crystal	system	functional	remark	log10(reaction probability per collision from the gas) at 300 °C, site blocking by the layer ignored
dissociation of adsorbed N2H4 into 2 adsorbed NH2 on Mo(110) at a Cl precoverage of 5.3 nm⁻²	cell cross-section 1.12 nm^2	harmonic transition-state theory on r2SCAN+rVV10//rev-vdW-DF2	the same calculation in rev-vdW-DF2 missed its lab check on clean surfaces' barriers; the layer rearranges into a higher form than its reference, and a lower one may exist; any barrier to entering the layer is left out	0.0
reaction Ru(dmbd)(CO)3* → Ru(CO)3* + dmbd* on Ru(10-15) precovered with 1.2 dmbd per nm²	1.69 nm² cell, dmbd: 2,3-dimethylbutadiene	harmonic transition-state theory on RPBE//rev-vdW-DF2	may be too fast, as any rise to the separated fragments isn't counted	-2.5